Computed values

[r2SCAN+U] Mn5O12V4 in C2/c: shear modulus μ = 56 GPa, Young modulus = 151 GPa
[the study of a defect in HSE06 (in r2SCAN's lattice)] Ca2Ge7O16 in P-4b2, Fe on Ca's site: HSE06 donor charge transition level below the conduction band minimum = 3.19 eV, deepest defect energy level above the VBM or below the CBM, whichever is closer (DFT-HSE06) = 1.91 eV
[r2SCAN] Al6IrPr in P4/mmm, (101) surface plane: E_surf = 1.35 J/m^2
[PBEsol] CuBS2 in I-42d: K_0 = 129 GPa